Task: estimate the DFT (r2SCAN) result for the H–F complex (H_{i}–F_{O}) in m-HfO2 (on the O site with 3 Hf neighbours at a mean 2.08 Å, net spin 0 μB at charge 0 and 1 μB at charge -1) (remark: one charge is never the lowest (negative U); one charge would lose its carrier to a band; from an extrapolated curve; such values missed their lab check).
Answer: lattice relaxation energy in charge state -1, starting from the relaxed structure of charge state 0 0.67 eV and dimensionless Huang–Rhys coupling constant S for the defect relaxing in charge state -1 from its charge 0 geometry 20

Task: estimate the HISS result for Sb incorporated on the N sublattice in beta-Si3N4 (on the N site with 3 Si neighbours at a mean 1.74 Å, net spin 0 μB at charge -2 and 1 μB at charge -3) (remark: it has rearranged away from the named sites; one charge is never the lowest (negative U); such values missed their lab check).
Answer: lattice relaxation energy in charge state -2, starting from the relaxed structure of charge state -3 1.32 eV, dimensionless Huang–Rhys coupling constant S for the defect relaxing in charge state -2 from its charge -3 geometry 47, accepting-mode phonon energy ħΩ for charge state -2, along the -2/-3 configuration coordinate 25 meV, lattice relaxation energy in charge state -3, starting from the relaxed structure of charge state -2 0.93 eV, dimensionless Huang–Rhys coupling constant S for the defect relaxing in charge state -3 from its charge -2 geometry 31 and accepting-mode phonon energy ħΩ for charge state -3, along the -2/-3 configuration coordinate 25 meV

Task: estimate the DFT (r2SCAN) result for Au on Ga's site in InGaZnO4 (P2/m) (with its cations ordered, net spin 0 μB at charge 0 and 1 μB at charge -1) (remark: from an extrapolated curve; such values missed their lab check).
Answer: lattice relaxation energy in charge state -1, starting from the relaxed structure of charge state 0 1.17 eV and dimensionless Huang–Rhys coupling constant S for the defect relaxing in charge state -1 from its charge 0 geometry 64

Q: What does hybrid DFT (HSE06) give for Os incorporated on the Si sublattice in alpha-quartz SiO2 (net spin 2 μB at charge 0 and 3 μB at charge -1, in a metastable form at charge 0) (remark: a lower electronic state was found; such values missed their lab check)?
A: The lattice relaxation energy in charge state 0, starting from the relaxed structure of charge state -1 is 1.40 eV, the dimensionless Huang–Rhys coupling constant S for the defect relaxing in charge state 0 from its charge -1 geometry is 37, the accepting-mode phonon energy ħΩ for charge state 0, along the 0/-1 configuration coordinate is 31 meV, the lattice relaxation energy in charge state -1, starting from the relaxed structure of charge state 0 is 1.41 eV, the dimensionless Huang–Rhys coupling constant S for the defect relaxing in charge state -1 from its charge 0 geometry is 35 and the accepting-mode phonon energy ħΩ for charge state -1, along the 0/-1 configuration coordinate is 33 meV.

Q: What does DFT (r2SCAN) give for Cu incorporated on the Si sublattice in 4H-SiC (on the hexagonal site of Si, net spin 2 μB at charge +1 and 3 μB at charge 0) (remark: the spin is unsure; one charge would lose its carrier to a band; such values missed their lab check)?
A: The lattice relaxation energy in charge state +1, starting from the relaxed structure of charge state 0 is 0.13 eV, the dimensionless Huang–Rhys coupling constant S for the defect relaxing in charge state +1 from its charge 0 geometry is 1.5, the accepting-mode phonon energy ħΩ for charge state +1, along the +1/0 configuration coordinate is 51 meV, the lattice relaxation energy in charge state 0, starting from the relaxed structure of charge state +1 is 0.15 eV, the dimensionless Huang–Rhys coupling constant S for the defect relaxing in charge state 0 from its charge +1 geometry is 1.7 and the accepting-mode phonon energy ħΩ for charge state 0, along the +1/0 configuration coordinate is 59 meV.

Task: estimate the DFT (r2SCAN) result for As on O's site in beta-Ga2O3 (C2/m) (on the O site with 3 Ga neighbours at a mean 1.91 Å, net spin 0 μB at charge +1 and 1 μB at charge 0, in a metastable form at charge +1) (remark: a lower electronic state was found; one charge is never the lowest (negative U); such values missed their lab check).
Answer: lattice relaxation energy in charge state +1, starting from the relaxed structure of charge state 0 1.44 eV

Task: estimate the DD-r²SCAN result for Se on O's site in alpha-Al2O3 (R-3c) (net spin 0 μB at charge +2 and 1 μB at charge +1) (remark: one charge is never the lowest (negative U); a lower electronic state was found; such values missed their lab check).
Answer: lattice relaxation energy in charge state +2, starting from the relaxed structure of charge state +1 2.55 eV and lattice relaxation energy in charge state +1, starting from the relaxed structure of charge state +2 2.87 eV

Task: estimate the hybrid DFT (HSE06) result for a vacancy of Ge next to interstitial H in diamond-cubic Ge (Fd-3m) (net spin 1 μB at charge 0 and 0 μB at charge -1) (remark: the spin is unsure; such values missed their lab check).
Answer: lattice relaxation energy in charge state 0, starting from the relaxed structure of charge state -1 0.10 eV, dimensionless Huang–Rhys coupling constant S for the defect relaxing in charge state 0 from its charge -1 geometry 8.7, accepting-mode phonon energy ħΩ for charge state 0, along the 0/-1 configuration coordinate 11 meV, lattice relaxation energy in charge state -1, starting from the relaxed structure of charge state 0 0.14 eV, dimensionless Huang–Rhys coupling constant S for the defect relaxing in charge state -1 from its charge 0 geometry 11 and accepting-mode phonon energy ħΩ for charge state -1, along the 0/-1 configuration coordinate 13 meV

Task: estimate the HISS result for Pd on Si's site next to interstitial H in diamond cubic Si (Fd-3m) (net spin 0 μB at charge +1 and 1 μB at charge 0) (remark: such values missed their lab check).
Answer: lattice relaxation energy in charge state +1, starting from the relaxed structure of charge state 0 0.13 eV, dimensionless Huang–Rhys coupling constant S for the defect relaxing in charge state +1 from its charge 0 geometry 6.7, accepting-mode phonon energy ħΩ for charge state +1, along the +1/0 configuration coordinate 20 meV, lattice relaxation energy in charge state 0, starting from the relaxed structure of charge state +1 0.12 eV, dimensionless Huang–Rhys coupling constant S for the defect relaxing in charge state 0 from its charge +1 geometry 6.3 and accepting-mode phonon energy ħΩ for charge state 0, along the +1/0 configuration coordinate 19 meV

Task: estimate the DFT (r2SCAN) result for Mn in an interstitial position in zinc-blende SiGe (an ordered alloy, net spin 4 μB at charge +1 and 3 μB at charge 0) (remark: the spin is unsure; such values missed their lab check).
Answer: lattice relaxation energy in charge state +1, starting from the relaxed structure of charge state 0 0.08 eV, dimensionless Huang–Rhys coupling constant S for the defect relaxing in charge state +1 from its charge 0 geometry 5.3, accepting-mode phonon energy ħΩ for charge state +1, along the +1/0 configuration coordinate 16 meV, lattice relaxation energy in charge state 0, starting from the relaxed structure of charge state +1 0.09 eV, dimensionless Huang–Rhys coupling constant S for the defect relaxing in charge state 0 from its charge +1 geometry 5.1 and accepting-mode phonon energy ħΩ for charge state 0, along the +1/0 configuration coordinate 17 meV

Task: estimate the hybrid DFT (HSE06) result for S incorporated on the O sublattice in baddeleyite (ZrO2) (on the O site with 3 Zr neighbours at a mean 2.09 Å, net spin 0 μB at charge +6 and 1 μB at charge +5, in a metastable form at charge +5) (remark: it has rearranged away from the named sites; one charge is never the lowest (negative U); an unsure charge correction; such values missed their lab check).
Answer: lattice relaxation energy in charge state +6, starting from the relaxed structure of charge state +5 0.95 eV, dimensionless Huang–Rhys coupling constant S for the defect relaxing in charge state +6 from its charge +5 geometry 19, accepting-mode phonon energy ħΩ for charge state +6, along the +6/+5 configuration coordinate 42 meV and accepting-mode phonon energy ħΩ for charge state +5, along the +6/+5 configuration coordinate 39 meV

Q: What does DFT (r2SCAN) give for an O-site vacancy in HfZrO4 (Pc) (on the O site with 2 Hf + 1 Zr neighbours at a mean 2.11 Å, net spin 0 μB at charge +2 and 1 μB at charge +1) (remark: such values missed their lab check)?
A: The lattice relaxation energy in charge state +2, starting from the relaxed structure of charge state +1 is 1.11 eV, the dimensionless Huang–Rhys coupling constant S for the defect relaxing in charge state +2 from its charge +1 geometry is 37, the accepting-mode phonon energy ħΩ for charge state +2, along the +2/+1 configuration coordinate is 25 meV, the lattice relaxation energy in charge state +1, starting from the relaxed structure of charge state +2 is 1.08 eV, the dimensionless Huang–Rhys coupling constant S for the defect relaxing in charge state +1 from its charge +2 geometry is 35 and the accepting-mode phonon energy ħΩ for charge state +1, along the +2/+1 configuration coordinate is 25 meV.

Q: What does DD-r²SCAN give for the vacancy–Y complex (V_{Al}–Y_{Al}) in 2H-AlN (net spin 1 μB at charge -2 and 0 μB at charge -3, in a metastable form at charge -2) (remark: such values missed their lab check)?
A: The lattice relaxation energy in charge state -2, starting from the relaxed structure of charge state -3 is 0.83 eV, the dimensionless Huang–Rhys coupling constant S for the defect relaxing in charge state -2 from its charge -3 geometry is 20, the accepting-mode phonon energy ħΩ for charge state -2, along the -2/-3 configuration coordinate is 35 meV, the lattice relaxation energy in charge state -3, starting from the relaxed structure of charge state -2 is 0.96 eV, the dimensionless Huang–Rhys coupling constant S for the defect relaxing in charge state -3 from its charge -2 geometry is 20 and the accepting-mode phonon energy ħΩ for charge state -3, along the -2/-3 configuration coordinate is 42 meV.

Q: What does DD-r²SCAN give for the H–vacancy complex (H_{i}–V_{O}) in bixbyite In2O3 (Ia-3) (net spin 1 μB at charge +2 and 0 μB at charge +1, in a metastable form at charge +2) (remark: one charge is never the lowest (negative U); the pair isn't bound at some charges; from an extrapolated curve; such values missed their lab check)?
A: The lattice relaxation energy in charge state +2, starting from the relaxed structure of charge state +1 is 2.37 eV and the lattice relaxation energy in charge state +1, starting from the relaxed structure of charge state +2 is 1.81 eV.

Task: estimate the HISS result for Au on Ga's site in zinc-blende GaP (F-43m) (net spin 2 μB at charge 0 and 1 μB at charge -1) (remark: the spin is unsure; such values missed their lab check).
Answer: lattice relaxation energy in charge state 0, starting from the relaxed structure of charge state -1 0.17 eV, dimensionless Huang–Rhys coupling constant S for the defect relaxing in charge state 0 from its charge -1 geometry 11, accepting-mode phonon energy ħΩ for charge state 0, along the 0/-1 configuration coordinate 14 meV, lattice relaxation energy in charge state -1, starting from the relaxed structure of charge state 0 0.17 eV, dimensionless Huang–Rhys coupling constant S for the defect relaxing in charge state -1 from its charge 0 geometry 10 and accepting-mode phonon energy ħΩ for charge state -1, along the 0/-1 configuration coordinate 15 meV